6H-ZnS (P63mc), started as P63mc (form 1)
functional: PBE0@PBE
calculated bandgap: 4.19 eV
lab value: band gap = 3.84 eV (6H)

Bi2RuFeO6 (Pmm2)
functional: rev-vdW-DF2
remark: doubtful
calculated bandgap: 0.00 eV

WS2 (P63/mmc, hexagonal), under biaxial strain of -2% in the (0001) plane
functional: GW (G0W0@PBE)
calculated bandgap: 1.30 eV
lab value: unstrained WS2 (2H, P63/mmc): band gap = 1.35 eV (bulk)

MgCd3Te4 (P3m1), +1% uniaxial strain along [11-20]
functional: LAK
calculated bandgap: 1.57 eV